Calculated properties

transition-state theory on r²SCAN+rVV10 (no better than guessing on published processes) run on bare Ru(0001) versus methylated amorphous SiO2 (a model of SiOCH), with 2.8 Si-CH3 and 1.4 OH per nm², initial uptake of RuO4 after the inhibitor butylphosphonic acid (100 Pa; a full layer wherever it stays), precursor at 10 Pa (remark: this method missed its lab check on sticking probabilities; first steps on ideal surfaces, not a film's selectivity; one patch of a glass that a learned potential made; the slab may have a lower form; this approach missed its lab check on selectivity; uptake on Ru(0001) may be too low; uptake on SiOCH may be too low) finished: log10 uptake rate on Ru(0001) minus log10 uptake rate on SiOCH at 250 °C = 2.0